{"formula": "reaction Zr(N(CH3)2)4* → Zr(N(CH3)2)3* + N(CH3)2* on Si-terminated ZrSi2(021) (axes c < a < b)", "xc": "rev-vdW-DF2", "Zr-N bond length in the transition state (breaking bond) [Å]": 3.31, "imaginary frequency of the transition state (magnitude, rigid slab) [cm^-1]": 36, "net adsorbate charge at the transition state from Bader analysis [e]": -0.55, "ZPE correction to the forward barrier [eV]": -0.03}